DFT results

[DFT-r2SCAN] SmNi3Zn9 (space group C2/m, #12): E_f = -0.29 eV atom⁻¹